Si0.5Ge0.5(100)-(2×1) with its dimer atoms each bearing one F, etch step (*Ge)GeF3 + *Ge-F → *Ge + *Ge + GeF4(g) (GeF4 leaving, with a neighbour's F; once the site has reacted with 2 F2), A = 1.22 nm² per surface cell; r2SCAN+rVV10 (remark: this method missed its lab check on barriers; a higher saddle may lie on the way; one random arrangement of the alloy; the saddle covers only a later part of the step); barrier height 1.55 eV; overall barrier including desorption (largest rise from any state to a later one) 1.66 eV
the reaction Ni(tmeda)Cl2* + AlH3* → Ni(tmeda)Cl* + AlH3Cl* on Al-terminated Ni2Al3(10-11), tmeda: tetramethylethylenediamine; harmonic transition-state theory on rev-vdW-DF2 (remark: this method missed its lab check on barriers; an earlier saddle may be higher); log₁₀(k_1/s⁻¹), forward step, per site with θ = 1 for each adsorbed reactant, T = 200 °C 6.3; log₁₀(k_1/s⁻¹), forward step, per site with θ = 1 for each adsorbed reactant, T = 300 °C 7.5; log₁₀(k_1/s⁻¹), forward step, per site with θ = 1 for each adsorbed reactant, T = 400 °C 8.3; base-10 logarithm of the per-site reverse rate constant in s⁻¹ at 300 °C and unit coverages 4.2
NH3* → NH2* + H* on Mo(110) precovered with 6.2 I/nm², lateral cell area: 1.12 nm²; rev-vdW-DF2 (remark: this method missed its lab check on clean surfaces' barriers); E_TS − E_IS, with the adsorbed reactant as initial state 1.00 eV; reverse activation energy relative to the separately adsorbed products 1.57 eV; transition-state energy relative to that on the clean surface, both referenced to the gas phase 0.47 eV
non-crystalline In–Ga–Zn oxide with [In]:[Ga]:[Zn] = 2:1:2, metal atom (of those within 4 Å) whose 1s level changes most at an O vacancy (charge +2); r2SCAN (remark: such values missed their lab check, which had only other elements; a learned potential made the glass; some sites include a lasting rearrangement of the glass); mean absolute ¹¹⁵In NQCC (C_Q) for the 3 sites with 6 O in the first coordination shell 229 MHz
c-boron nitride, vacancy-carbon pair (V(B)–C(B)), charge 0, spin 1, about Cs symmetry, nucleus: B with 4 N at 1.51 to 1.60 Å, 4.01 Å from the atom with the most spin, mean of 2 alike; r2SCAN on HSE06 geometries (remark: in a test radical the isotropic part was over 25% off the all-electron value); a_iso(¹¹B) -9.09 MHz; axial part b of the boron-11 hyperfine tensor (where A∥ = a + 2b) 1.38 MHz
amorphous ternary oxide containing indium and gallium in a mole ratio of 1 to 1, In atom (bonded to 6 O; 2.80 Å from the defect) at two interstitial H from a split H2 (charge 0; as one H on metal and a hydroxyl; the metals nearest to either H are In at 1.8 Å, Ga at 2.3 Å, In at 2.7 Å, In at 2.7 Å and In at 2.8 Å); r2SCAN (remark: such values missed their lab check, which had only other elements; a learned potential made the glass); ¹¹⁵In C_Q 115 MHz; EFG asymmetry parameter η 0.62
Zr impurity at the coincidence-matched Mo(110)/bilayer-graphene heterointerface, 1.12 nm² per solute atom, 16:22 coincidence of surface unit cells, 6.2° in-plane rotation, strain in graphene of -0.1% and -2.6%; r2SCAN+rVV10 (remark: not checked against measurements; an idealized interface, with no sites tried inside the graphene); surface segregation energy, substitutional solute in bulk Mo to the Mo fracture surface, negative if bound -1.14 eV
rutile SnO2(110), hydroxylated with 4.7 terminal OH/nm² and 4.7 bridging OH/nm², reaction O-Sn(tBu)(NMe2)2* + H2O → O-Sn(tBu)(NMe2)(OH)* + HNMe2 (co-reactant's ligand exchange; following O-H* + Sn(tBu)(NMe2)3 → O-Sn(tBu)(NMe2)2* + HNMe2; the grafted Sn is bonded to one O of the surface), lateral cell area of 1.29 nm²; transition-state theory on rev-vdW-DF2//r2SCAN+rVV10 (remark: r2SCAN+rVV10 missed its lab check on barriers; a lower path may exist; sensitive to the slab's thickness); log10 r (r in s⁻¹ per free site), from the gas phase at 1 Torr and 100 °C 4.3; log10 r (r in s⁻¹ per free site), from the gas phase at 1 Torr and 200 °C 3.8; log10 r (r in s⁻¹ per free site), from the gas phase at 1 Torr and 300 °C 3.5; log10 r (r in s⁻¹ per free site), from the gas phase at 1 Torr and 400 °C 3.4; log k (base 10, s⁻¹) referenced to the adsorbed state, T = 100 °C 8.9; log k (base 10, s⁻¹) referenced to the adsorbed state, T = 200 °C 9.9
CF2 adsorbed on GaAs(100)-(2×2), ending in As-S pairs, coverage 0.78 per nm², reacted: its C on 1 As and 1 S, inserted into a surface bond, and in the surface 1 As-S bond opened; r2SCAN+rVV10 (remark: not checked against measurements; other products may be lower); E_ads for reactive adsorption from the gas phase (negative if exothermic) -2.11 eV
clean silicon (100) surface with p(2×2) dimer buckling, band of the antisymmetric N-C stretch of CH3 bonded to N (mixed with the bend of CH bonded to two C and Hf; rock of CH3 bonded to N; the 3rd highest in wavenumber of 3 such; one mode per cell) at the reacting site after the step HfCp(NMe2)3 → Hf(C5H5)(NMe2)2* + NMe2*, A_cell = 1.2 nm²; PBEsol (remark: not checked against measurements; the product may have lower forms; rough, from few k-points); in-plane IR intensity per cell (x + y) 5.8 km/mol
baddeleyite-type hafnia, tantalum-carbon pair (Ta(Hf)–C(O)), charge -2, spin 1/2, on the O site with 4 Hf at a mean 2.20 Å, about C1 symmetry, nucleus: O with 3 Hf at 2.13 to 2.24 Å and 1 Ta at 2.20 Å, 2.2 Å from the atom with the most spin; r2SCAN on HSE06 geometries (remark: in a test radical the isotropic part was over 25% off the all-electron value); isotropic ¹⁷O hyperfine constant A_iso -3.94 MHz; anisotropic ¹⁷O hyperfine coupling constant b (A∥ = a + 2b) -4.53 MHz
the transition state for diffusion of N into the Si-terminated ZrSi2(021) surface, axes c < a < b, the most weakly bound atom of an adsorbed layer of 4.9 N atoms/nm² (3 per cell), with the others left on the surface, between its most stable site on the surface and that up to 2.58 Å deep; rev-vdW-DF2 (remark: the highest saddle may be that of a move along the surface); lower of the two N vibrational frequencies perpendicular to the path (host atoms fixed) 453 cm⁻¹; higher of the two N vibrational frequencies perpendicular to the path (host atoms fixed) 570 cm⁻¹